[HSE] CaLaMn₄As₄ (#123): lowest optical phonon at the zone centre (negative if imaginary) = 27.47 cm⁻¹
[GGA-PBEsol] MgLa₂CoC (#123): lowest optical phonon at the zone centre (negative if imaginary) = 14.72 cm⁻¹
[SevenNet-0 (machine-learned potential)] Y₂W (#139), at 4 GPa: lowest optical phonon at the zone centre (negative if imaginary) = 71.39 cm⁻¹
[PET-OMat-S (machine-learned potential)] LiAgScAlS4 (I-4): lowest optical phonon at the zone centre (negative if imaginary) = 57.18 cm⁻¹